Computed values

crystal & theory & remark & reaction energy (each species adsorbed separately) [eV] \\
\hline
surface reaction Mo((CH3)3CN)2(NH3)* → Mo((CH3)3CN)2* + NH3* on β-Mo2N(001) with mixed Mo/N termination & rev-vdW-DF2 & this method puts whole depositions too far uphill; the program warned about an electronic state & -0.76 \\